Calculated properties

* hexagonal lanthanum oxide (P-3m1, trigonal), vanadium-for-La substitution, charge +1, spin 1/2, about Cs symmetry, nucleus: La with 7 O at 2.32 to 2.73 Å, 3.39 Å from the atom with the most spin: PBEsol on HSE06 geometries (remark: hardly checked against measurements for such a metal; the isotropic part lacks core polarization) isotropic HFCC for lanthanum-139 55.2 MHz, lanthanum-139 axial hyperfine parameter b (with A∥ = a + 2b) 2.39 MHz